DFT results

crystal & space group & system & functional & remark & result \\
\hline
Y2PdAg & P4/mmm & - & DFT-PBEsol & - & elastic Debye temperature 246.1 K \\
ordered RuGe0.125Si0.875 & P4/mmm & Sb substitutional on Si (site 5 of 5), 14.3% Sb & DFT-r2SCAN & - & density of states within about 0.4 eV of the Fermi level 0.253 states/eV per atom \\
YAg5 & F-43m & neutral Ag-on-Y antisite, 24-atom cell, Ag-rich & DFT-r2SCAN & - & formation energy 1.06 eV \\
In2SnS & I-42d & As substitutional on Sn, 1 in 8 & r2SCAN+D3(BJ)+SOC & doubtful: it includes the strain energy of another functional's geometry & substitution energy -0.17 eV \\
GdCd3 & P63/mmc & (10-10) surface, 11.4 Å film & DFT-PBEsol & - & magnetic moment 1.81 μB/atom \\
AlNbO4 & C2/c & - & DFT-HSE06 & - & lattice constant a 6.269 Å; lattice constant b 10.10 Å; lattice constant c 4.685 Å; density 5.437 g/cm³; mean distance to the nearest neighbour 1.842 Å; β of the conventional cell 130.8 ° \\
stannite Cu2ZnSiTe4 & I-42m & Ga substituting for Cu, 1 in 8 & DFT-PBEsol & doubtful & substitution energy 1.22 eV \\
SrCa2Zn3(101) surface & P4/mmm & 10.5 Å film & DFT-r2SCAN & - & work function 2.92 eV \\
PdAuSn & I4mm & - & r2SCAN+SOC & doubtful: it includes the strain energy of another functional's geometry & formation energy -0.25 eV/atom \\
Y5Zr3N8 & R-3m & Bi substitutional on Zr, 1 in 6 & DFT-PBEsol & - & density of states within about 0.4 eV of the Fermi level 0.182 states/eV per atom \\
2Ha-TaSe2 & - & Cu substitutional on Ta, 1 in 8 & rVV10 & - & substitution energy 2.61 eV \\
VIrCuGa(110) surface & F-43m & 18.9 Å film & BEEF-vdW & - & calculated band gap 0.00 eV \\
NiSeO3 & Pnma & neutral Se vacancy, 40-atom cell & HSE12 & not the ground state & calculated widest gap near the Fermi level 2.026 eV; calculated gap between filled and empty levels 2.026 eV; net spin moment of the cell 20 μB; largest spin moment on one atom 1.819 μB \\
Fe3Pt4In & Pmmm & - & DFT-HSE06 & - & calculated band gap 0.00 eV \\
Cr2TiW2N5 & P3m1 & neutral W vacancy (site 1 of 2), 40-atom cell & DFT-HSE06 & - & density of states within about 0.4 eV of the Fermi level 0.196 states/eV per atom; spin polarisation near the Fermi level -20.76 %; net spin moment of the cell 23.95 μB; largest spin moment on one atom 2.541 μB \\
CaAg2SnS4(100) surface & I-42m & 12.2 Å film & DFT-HSE06 & - & mean distance to the nearest neighbour 2.445 Å; distance between the film's outermost nuclei 11.97 Å; shortest distance between two atoms 2.371 Å \\
LaPt4Ag & F-43m & - & r2SCAN-L & - & density of states within about 0.4 eV of the Fermi level 0.597 states/eV per atom \\
ordered AgTe0.5S0.5(100) surface & Cmc21 & 4.4 Å film & SG4 & - & electron affinity 3.59 eV \\
MgTaIrZn(110) surface & F-43m & 13.3 Å film & HISS & - & calculated band gap 0.00 eV \\
In2NAs(110) surface & Pmc21 & 16.9 Å film & DFT-HSE06 & - & calculated smallest direct gap 0.685 eV \\
ordered Zr0.5Ti0.5Pd(110) surface & P4/mmm & 10.8 Å film & HSEsol & - & work function 3.89 eV \\
Ti5Mo3(110) surface & P4/mmm & 9.0 Å film & DFT (LDA) & doubtful: it includes the strain energy of another functional's geometry & surface energy 2.35 J/m2 \\
MgIr2In & P4/mmm & neutral Ir antisite on the Mg site, 32-atom cell, from the pure elements & DFT-r2SCAN & - & formation energy 2.20 eV \\
NbTi2SiC4 & P3m1 & - & PET-OMAD-S (machine-learned potential) & - & lowest optical phonon at the zone centre (negative if imaginary) 94.43 cm⁻¹ \\